Calculated properties

rev-vdW-DF2//r2SCAN+rVV10 gives bis(ethylcyclopentadienyl)ruthenium adsorbed on a full inhibitor layer of aniline (bound by aniline + OH* → C6H6N* + H2O; 2.3 per nm²) on hydroxylated m-ZrO2(-111) surface (4.5 bridging OH/nm²) (in-plane cell area 1.33 nm²) (remark: not checked against measurements) a molecular adsorption energy (negative if bound) of -0.86 eV.